Compound & Symmetry & System & Functional & Remark & Log10 of the solubility in H atoms per host atom (100 °C) & Log10 of the solubility in H atoms per host atom (400 °C) & Log10 of the solubility in H atoms per host atom (800 °C) \\
\hline
tungsten disilicide & No. 139 & H$_{\mathrm{i}}$, under 1 bar of H2, if no compound forms & RPBE on rescaled r²SCAN geometries & not checked against measurements & -24.3 & -15.0 & -10.7 \\